{"compound": "Na4FeO3", "space_group": "Cc", "system": "-1% uniaxial strain along [001]", "method": "DFT (r2SCAN)", "net spin moment [μ_B/atom]": 0.50}
{"compound": "B4CrSc", "space_group": "Pmmm", "method": "optB88-vdW", "net spin moment [μ_B/atom]": 0.19}